Calculated properties

| crystal | system | theory | remark | segregation energy from its most stable site in bulk Ru (negative if bound) [eV] |
|---|---|---|---|---|
| C diffusion along the Σ13 (31-40)[0001] symmetric tilt grain boundary in hcp Ru | - | r2SCAN meta-GGA | this method missed its lab check | -1.22 |
| O diffusion along the coincidence interface of Ru(0001) with TiN(001) | periodic interface cell with 16:11 surface cells, 4.3° between the lattices, TiN strain 3.1% × -0.2% | r2SCAN meta-GGA | this method missed its lab check; an idealized interface | -2.33 |